DFT results

According to r2SCAN meta-GGA, the neptunium nickel silicide Np2Ni3Si5 in Ibam has a shear modulus μ of 84 GPa and an elastic modulus of 210 GPa.

According to r2SCAN+rVV10, the sodium copper selenide NaCu3Se2 in C2/m has a shear modulus μ of 14 GPa and an elastic modulus of 39 GPa.

At the r2SCAN meta-GGA level, the vanadium gallium tin carbide V4GaSnC2 in Pmmn shows a shear modulus μ of 113 GPa and an elastic modulus of 280 GPa.

At the r2SCAN meta-GGA level, intermetallic Ta6NbW3 in P2_1/m shows a shear modulus μ of 69 GPa and an elastic modulus of 187 GPa.